Computed values

r2SCAN meta-GGA gives V4Pb7O8F18 [P21/c] an average Bader volume of Pb of 20.2 Å³, an average Bader volume of V of 6.4 Å³, an average Bader volume of O of 14.0 Å³ and an average Bader volume of F of 13.0 Å³. r2SCAN meta-GGA gives Ca2PdPt4Ga3 [P-4m2] an average Bader volume of Ca of 13.3 Å³, an average Bader volume of Pd of 19.0 Å³, an average Bader volume of Pt of 24.2 Å³ and an average Bader volume of Ga of 14.4 Å³. r2SCAN meta-GGA gives ZnNaK2B5O10 [C2/c] an average Bader volume of K of 20.4 Å³, an average Bader volume of Na of 9.4 Å³, an average Bader volume of Zn of 10.9 Å³, an average Bader volume of B of 1.7 Å³ and an average Bader volume of O of 17.4 Å³. r2SCAN+U+rVV10 gives CuGeO3 [C2/m] an average Bader volume of Cu of 10.0 Å³, an average Bader volume of Ge of 7.3 Å³ and an average Bader volume of O of 12.9 Å³. r2SCAN+rVV10 gives CsHBr2 [I4/mcm] an average Bader volume of Cs of 39.2 Å³, an average Bader volume of H of 4.0 Å³ and an average Bader volume of Br of 42.6 Å³. r2SCAN meta-GGA predicts that Ni2Ca3Ge4 [C2/m] has an average Bader volume of Ca of 14.3 Å³, an average Bader volume of Ni of 20.1 Å³ and an average Bader volume of Ge of 26.0 Å³. r2SCAN+rVV10 predicts that delta-PbCsI3 has an average Bader volume of Cs of 39.6 Å³, an average Bader volume of Pb of 27.2 Å³ and an average Bader volume of I of 51.8 Å³. r2SCAN meta-GGA predicts that Al2Zn2AgCu2 [C2/m] has an average Bader volume of Cu of 14.2 Å³, an average Bader volume of Ag of 20.4 Å³, an average Bader volume of Zn of 13.8 Å³ and an average Bader volume of Al of 10.7 Å³.